First-principles data

We ran r²SCAN+rVV10 on C2H4 adsorbate on a fluorinated m-HfO2(-111) slab, 18.3 F atoms/nm² (adsorbed as the whole molecule, 0.76 per square nanometre) (remark: the surface is metastable, as it has a lower form) and found that its shortest adsorbate-surface C(ads)···Hf(surf) contact (non-bonded) is 3.33 Å, its maximum change in C–C bond length upon adsorption is 0.007 Å and its largest change in C-H bond length on adsorption is 0.002 Å.